SevenNet-l3i5 (machine-learned potential) predicts that Mg₂Pb₂SSe₃ (P4mm, #99) (at 4.5 GPa) has a volume of 23.3 Å³ per atom.
HSE06 hybrid DFT gives Hg₅Se₄Te₄Zn₃ (Cm, #8) (Cm order with 58% unlike pairs) a computed smallest direct gap of 0.180 eV.